Calculated properties

Crystal	Symmetry	Method	Remark	Result
Na4MnN3	No. 15	r2SCAN	-	cell volume per atom 15.0 Å3/atom
Ca3YTi4O12	No. 6	HSE06	-	max. abs. magnetic moment per Ti atom (within atomic spheres) 0.19 Bohr magnetons
Ba2HfSe4	No. 139	r²SCAN+rVV10	-	effective mass of holes in the a–b plane 1.4 m0; m_h* along c 0.46 m0
MgNi6Si4	No. 187	r2SCAN	-	bulk modulus B 180 GPa
Cs2PbCl2F2	No. 139	r²SCAN+rVV10 shifted to the HSE06 gap	-	direct-transition absorption onset at α = 1 × 10⁴ cm⁻¹ 4.37 eV; theoretical blueshift of the absorption onset from the bandgap 0.01 eV; direct-transition absorption onset at α = 10 × 10⁴ cm⁻¹ 5.33 eV; direct optical absorption coefficient α at λ = 589 nm 0.00 per μm; maximum theoretical PV efficiency for a 0.5-micrometer-thick absorber (direct absorption only) 0.0 %
C14H26Mo2N3NaO17	No. 1	r²SCAN+U+rVV10	-	electron effective mass m_n* (density of states) 20 m0; CB effective density of states at room temperature 2.2e+21 per cm³; ΔE to next CB (same spin) 0.07 eV; E_CBM(opposite spin) − E_CBM 0.01 eV; hole DOS mass m_dh 13 m0; effective density of states in the valence band at room temperature 1.1e+21 per cm³
P4N4Cl8	P42/n	r²SCAN+rVV10	-	effective mass of holes in the a–b plane 20 m0; m_h* along c 35 m0
FeCo5Al6	No. 65	r2SCAN	metallic, and in good metals electrons carry most of the heat	bulk-to-shear modulus ratio 1.34; v_l 7.90 km/s; v_t 4.83 km/s; average elastic wave velocity v_m 5.33 km/s; Debye temperature 708 K; glass limit of κ_lat 1.9 W/m-K
Sc3IrAl3Si2	No. 189	r2SCAN	-	σ_abs/V for a small spherical nanoparticle in water at λ = 400–700 nm 10 μm²/μm³; σ_abs/V for a small spherical nanoparticle in water at λ = 700–1350 nm 3.7 μm²/μm³
CaMgAu4Zn2	R-3m	r2SCAN	-	reflection dip wavelength λ_dip 410 nm; reflectivity at the dip wavelength 61 %
LiBa2LaTe4	No. 10	r²SCAN+rVV10	-	hole mass along an axis tilted 4° from [101] 0.51 m0; hole eff. mass (b direction) 1.7 m0; hole mass along an axis tilted 3° from [10−1] 1.9 m0
La2AgAu4Ge3	No. 115	r2SCAN	-	D_calc 10.8 g/cm3
LaZnIn2	No. 63	r2SCAN	-	mean atoms-in-molecules (AIM) basin volume for La 25.1 Å3; mean atoms-in-molecules (AIM) basin volume for Zn 19.7 Å3; mean atoms-in-molecules (AIM) basin volume for In 27.5 Å3
La5Pd2Bi	No. 140	r2SCAN	-	C11 61.5 GPa; C12 49.4 GPa; C13 40.8 GPa; C33 65.6 GPa; C44 13.3 GPa; C66 11.8 GPa
LaMg4Pt2	No. 136	r2SCAN	-	mean atoms-in-molecules (AIM) basin volume for La 23.8 Å3; mean atoms-in-molecules (AIM) basin volume for Mg 7.3 Å3; mean atoms-in-molecules (AIM) basin volume for Pt 46.7 Å3
Sc6SiAs2Te3	No. 12	r2SCAN	-	σ_abs/V for a small spherical nanoparticle in water at λ = 400–700 nm 13 μm²/μm³; σ_abs/V for a small spherical nanoparticle in water at λ = 700–1350 nm 6.1 μm²/μm³
Ca3Rh2Sn7	No. 65	r2SCAN	-	interband contribution to ε_2 at 3 eV 14; interband contribution to ε_2 at 5 eV 6.2
HgV4O10	No. 12	r²SCAN+U	-	number of 5d electrons per mercury atom in filled states 9.9; occupied Hg 5d band centre relative to E_F -6.52 eV; number of 3d electrons per vanadium atom in filled states 2.9; occupied V 3d band centre relative to E_F -5.08 eV; number of 2p electrons per oxygen atom in filled states 4.8; occupied O 2p band centre relative to E_F -4.49 eV
Na3AlO3	No. 14	r2SCAN	-	formation energy per atom -2.21 eV/atom
Ba3Ca5	No. 166	r2SCAN	-	ρ × λ (worst axis) 764 ×10⁻¹⁶ Ω m²
CeBiFe2O6	No. 7	HSE06	-	theoretical band gap 2.21 eV
ScHfGe2	No. 38	r2SCAN	-	number of 3d electrons per scandium atom in filled states 2.0; occupied Sc 3d band centre relative to E_F -2.05 eV; number of 5d electrons per hafnium atom in filled states 3.2; occupied Hf 5d band centre relative to E_F -2.56 eV; number of 4s electrons per germanium atom in filled states 1.3; occupied Ge 4s band centre relative to E_F -9.37 eV
CsCeTiS4	P21/m	r²SCAN+rVV10	-	theoretical band gap 0.87 eV
Rb8IBr4Cl3	R-3m	HSE06	-	theoretical band gap in the presence of spin-orbit coupling 5.08 eV